Simulation summary

compound  space group  case  functional  volume [Å³/atom]
Zr5Ni4Al  P4/m  +1.6% uniaxial strain along [110]  MACE-MPA-0 (machine-learned potential)  17.3
W₄Ru₃Co  I4/mmm, #139  -  SevenNet-0 (machine-learned potential)  14.7